Simulation summary

A (110)-oriented surface of rocksalt barium oxide [Fm-3m] (11.9 Å thick film) was studied in GGA-PBEsol, where its EA equals 1.07 eV. Measurements on BaO (Fm-3m) find an electron affinity of 1 eV.